Computed values

Within optB88-vdW on rev-vdW-DF2 geometries, an ordered monolayer of the alcohol C18H38O (R-OH → RO* + H*, R = octadecyl, H* on a surface anion) on adsorbate-free monoclinic ZrO2(-111) surface (Γ = 2.25 molecules nm⁻², 1/cell) (remark: not checked against measurements) is found to have a per-molecule reaction energy ΔEr (from the uncoated surface and gaseous reactant, ΔEr < 0 favorable) of -3.49 eV.
An ordered monolayer of the phosphonic acid C8H19O3P (R-PO(OH)2 → RPO3H* + ½ H2, R = octyl) on (111) face of bare copper (Γ = 4.55 molecules nm⁻², 1/cell) was studied in BEEF-vdW on rev-vdW-DF2 geometries (remark: not checked against measurements), where its per-molecule reaction energy ΔEr (from the uncoated surface and gaseous reactant, ΔEr < 0 favorable) equals -1.47 eV and its work function Φ of the uncoated substrate equals 4.98 eV.
An ordered monolayer of the phosphonic acid C11H23O3P (R-PO(OH)2 → RPO3H* + H*, R = undec-10-enyl, H* on a surface anion) on bare (0001)-oriented α-Al2O3 substrate (Γ = 2.56 molecules nm⁻², 1/cell) was studied in optB88-vdW on rev-vdW-DF2 geometries (remark: not checked against measurements; protons moved, so the layer isn't quite the equation's product; includes a rearrangement of the surface), where its per-molecule reaction energy ΔEr (from the uncoated surface and gaseous reactant, ΔEr < 0 favorable) equals -5.49 eV.
An ordered monolayer of the silanetriol C12H12O3Si (O-H* + R-Si(OH)3 → O-Si(OH)2R* + H2O, R = biphenyl-4-yl) on β-Si3N4(0001) (6.0 OH/nm², 6.0 NH/nm²) (Γ = 4 molecules nm⁻², 2/cell) was studied in r2SCAN+rVV10 on rev-vdW-DF2 geometries (remark: not checked against measurements; the silanes aren't cross-linked), where its per-molecule reaction energy ΔEr (from the uncoated surface and gaseous reactant, ΔEr < 0 favorable) equals -0.99 eV.
An ordered monolayer of the carboxylic acid C13H26O2 (R-COOH → RCOO* + ½ H2, R = dodecyl) on (110) face of bare tungsten (Γ = 4.72 molecules nm⁻², 1/cell) was studied in BEEF-vdW on rev-vdW-DF2 geometries (remark: not checked against measurements), where its per-molecule reaction energy ΔEr (from the uncoated surface and gaseous reactant, ΔEr < 0 favorable) equals -2.75 eV and its work function Φ of the uncoated substrate equals 5.07 eV.
An ordered monolayer of the alkyne C6H10 (Si-H* + R-C≡CH → Si-CH=CHR*, R = butyl) on (111)-oriented silicon passivated with one hydrogen atom on each topmost atom (Γ = 5.21 molecules nm⁻², 2/cell) was studied in optB88-vdW on rev-vdW-DF2 geometries (remark: not checked against measurements), where its per-molecule reaction energy ΔEr (from the uncoated surface and gaseous reactant, ΔEr < 0 favorable) equals -2.19 eV.
Within rev-vdW-DF2, an ordered monolayer of the thiol C10H5F17S (R-SH → RS* + ½ H2, R = 1H,1H,2H,2H-perfluorodecyl) on bare Mo(110) (3.58 molecules per nm², 1 per cell) (remark: not checked against measurements) is found to have a per-molecule reaction energy ΔEr (from the uncoated surface and gaseous reactant, ΔEr < 0 favorable) of -3.07 eV, an area-normalized reaction energy with respect to the uncoated substrate and the vapor (negative values favorable) of -11.0 eV/nm² and a work function Φ of the uncoated substrate of 4.86 eV.
Within rev-vdW-DF2, an ordered monolayer of the phosphonic acid C4H11O3P (R-PO(OH)2 → RPO3H* + H*, R = butyl, H* on a surface anion) on bare anatase TiO2(101) (5.17 molecules per nm², 2 per cell) (remark: not checked against measurements; protons moved, so the layer isn't quite the equation's product) is found to have a per-molecule reaction energy ΔEr (from the uncoated surface and gaseous reactant, ΔEr < 0 favorable) of -2.13 eV and an area-normalized reaction energy with respect to the uncoated substrate and the vapor (negative values favorable) of -11.0 eV/nm².
Within rev-vdW-DF2, an ordered monolayer of the phosphonic acid C2H7O3P (R-PO(OH)2 → RPO3H* + H*, R = ethyl, H* on a surface anion) on adsorbate-free monoclinic WO3(001) surface (Γ = 1.84 molecules nm⁻², 1/cell) (remark: not checked against measurements; protons moved, so the layer isn't quite the equation's product) is found to have a per-molecule reaction energy ΔEr (from the uncoated surface and gaseous reactant, ΔEr < 0 favorable) of -2.12 eV and an area-normalized reaction energy with respect to the uncoated substrate and the vapor (negative values favorable) of -3.9 eV/nm².
Within optB88-vdW on rev-vdW-DF2 geometries, an ordered monolayer of the thiol C11H22S (R-SH → RS* + ½ H2, R = undec-10-enyl) on bare Ru(0001) (4.54 molecules per nm², 2 per cell) (remark: not checked against measurements) is found to have a per-molecule reaction energy ΔEr (from the uncoated surface and gaseous reactant, ΔEr < 0 favorable) of -3.24 eV.
An ordered monolayer of the phosphonic acid C12H27O3P (R-PO(OH)2 → RPO3* + H2, R = dodecyl) on bare Ta(110) (3.72 molecules per nm², 2 per cell) was studied in optB88-vdW on rev-vdW-DF2 geometries (remark: not checked against measurements), where its per-molecule reaction energy ΔEr (from the uncoated surface and gaseous reactant, ΔEr < 0 favorable) equals -5.46 eV.
Within BEEF-vdW on rev-vdW-DF2 geometries, an ordered monolayer of the aminosilane C22H49NSi (O-H* + R-SiMe2(NMe2) → O-SiMe2R* + HNMe2, R = octadecyl) on α-quartz SiO2(0001) with 9.7 geminal silanols per nm² (1.95 molecules per nm², 2 per cell) (remark: not checked against measurements) is found to have a per-molecule reaction energy ΔEr (from the uncoated surface and gaseous reactant, ΔEr < 0 favorable) of -1.67 eV.